Computed values

| Formula | System | Theory | Remark | Quadrupole coupling C_Q of ¹¹⁵In [MHz] | Field-gradient asymmetry η |
|---|---|---|---|---|---|
| amorphous InGaZnO₄ (a-InGaZnO₄) | In atom (bonded to 6 O; 3.81 Å from the defect) at an O vacancy holding one H (charge -1; as H on metal; the missing O was bonded to 3 In and 1 Ga; nearest metals In at 2.1 Å, In at 2.3 Å, Ga at 2.4 Å, In at 2.6 Å and Ga at 3.7 Å) | r2SCAN | such values missed their lab check, which had only other elements; a learned potential made the glass; metals trap two of the electrons, and in HSE06 such forms are almost never as stable as charge +1 | 154 | 0.66 |